First-principles data

[LDA on r2SCAN+rVV10 geometries] shorted metal-ferroelectric-metal structure of Pca2_1 Hf0.5Zr0.5O2(001) with Mo(110) as top and bottom electrodes, 8-cation-layer monodomain film, cation-ordered, sharp interfaces, bcc Mo electrodes strained to the film lattice, 1/2 excess H per terminal cation at the top interface, P referenced to cubic fluorite and directed away from the top electrode (remark: the same calculation in HSE06 missed its lab check): conduction-band offset from the electrode Fermi level (P away from the interface) = 1.28 eV, n-type SBH (polarization into the interface) = 1.12 eV, φ_Bp at the interface where P points from the electrode into the film = 2.71 eV, hole barrier height for polarization directed toward the interface = 2.87 eV
[r2SCAN+rVV10] shorted metal-ferroelectric-metal structure of Pca2_1 Hf0.5Zr0.5O2(111) with Ru(0001) as top and bottom electrodes, 6 cation planes thick, ordered alloy, hcp Ru strained to fit the film, abrupt single-domain model, polarization counted from cubic fluorite, with Y in place of all the outermost cations and 1/2 O removed for each outermost cation at its top interface, polarized away from the top interface (remark: the same calculation in HSE06 missed its lab check): conduction-band offset from the electrode Fermi level (P away from the interface) = 2.54 eV, n-type SBH (polarization into the interface) = 2.00 eV, φ_Bp at the interface where P points from the electrode into the film = 2.04 eV, hole barrier height for polarization directed toward the interface = 2.58 eV
[LDA on r2SCAN+rVV10 geometries] parallel-plate capacitor of wurtzite-type Al0.67Sc0.33N(0001) with both Al(111) plates grounded, 8 cation planes thick, ordered alloy with zigzag chains of the rarer cation, fcc Al strained to fit the film, abrupt single-domain model, with 1/3 O added for each outermost cation at its top interface, polarized toward the top interface (remark: the same calculation in HSE06 missed its lab check; an electrode reconstructed): conduction-band offset from the electrode Fermi level (P away from the interface) = 0.62 eV, n-type SBH (polarization into the interface) = 0.50 eV, φ_Bp at the interface where P points from the electrode into the film = 2.14 eV, hole barrier height for polarization directed toward the interface = 2.26 eV
[r2SCAN+rVV10] T-phase (P4mm) PbTiO3 (001) layer between two grounded Pt (001) contacts, 13 cation planes thick, ending in TiO2, fcc Pt strained to fit the film, abrupt single-domain model (remark: the same calculation in HSE06 missed its lab check; a band edge is near the Fermi level in r2SCAN+rVV10, so carriers may spill into the film): conduction-band offset from the electrode Fermi level (P away from the interface) = 0.80 eV, n-type SBH (polarization into the interface) = 0.27 eV, φ_Bp at the interface where P points from the electrode into the film = 1.22 eV, hole barrier height for polarization directed toward the interface = 1.75 eV
[HSE06 band edges on the r2SCAN+rVV10 line-up] shorted capacitor of monoclinic (P21/c) Hf0.5Zr0.5O2 (001) between Ti-ended TiN(111) electrodes, 8 cation planes thick, ordered alloy, clamped to the polar phase's lattice, twofold axis a along the polar phase's long axis, rock-salt TiN strained to fit the film, abrupt single-domain model (remark: this method missed its lab check): conduction band offset from the electrode Fermi level, mean of both interfaces = 0.91 eV, mean Schottky barrier for holes at the two interfaces = 4.57 eV
[RPBE on r2SCAN+rVV10 geometries] (0001)-oriented wurtzite Al0.67Sc0.33N between short-circuited (001)-oriented TiN electrodes, film thickness 8 cation planes, less abundant cation ordered in zigzag chains, rock-salt-structured TiN strained in-plane to match the film, atomically sharp interfaces, single-domain state (remark: the same calculation in HSE06 missed its lab check; the electrode is strained by up to 5.6%; a band edge is near the Fermi level in r2SCAN+rVV10, so carriers may spill into the film): conduction-band offset from the electrode Fermi level (P away from the interface) = 1.02 eV, n-type SBH (polarization into the interface) = 0.05 eV, φ_Bp at the interface where P points from the electrode into the film = 1.64 eV, hole barrier height for polarization directed toward the interface = 2.61 eV
[PBEsol with a finer k-mesh on r2SCAN+rVV10 geometries] shorted metal-ferroelectric-metal structure of Pca2_1 Hf0.5Zr0.5O2(001) with W(110) as top and bottom electrodes, 8 cation planes thick, ordered alloy, bcc W strained to fit the film, abrupt single-domain model, polarization counted from cubic fluorite, with 1/2 O removed and 1/2 N added for each outermost cation at its top interface, polarized away from the top interface (remark: the same calculation in HSE06 missed its lab check): conduction-band offset from the electrode Fermi level (P away from the interface) = 1.44 eV, n-type SBH (polarization into the interface) = 1.64 eV, φ_Bp at the interface where P points from the electrode into the film = 2.61 eV, hole barrier height for polarization directed toward the interface = 2.42 eV
[PBEsol with a finer k-mesh on r2SCAN+rVV10 geometries] parallel-plate capacitor of wurtzite-type Al0.67Sc0.33N(0001) with both Pt(111) plates grounded, 8 cation planes thick, ordered alloy with zigzag chains of the rarer cation, fcc Pt strained to fit the film, abrupt single-domain model, with 1/3 N removed and 1/3 O added for each outermost cation at its top interface, polarized toward the top interface (remark: the same calculation in HSE06 missed its lab check): conduction-band offset from the electrode Fermi level (P away from the interface) = 1.48 eV, n-type SBH (polarization into the interface) = 1.18 eV, φ_Bp at the interface where P points from the electrode into the film = 1.26 eV, hole barrier height for polarization directed toward the interface = 1.55 eV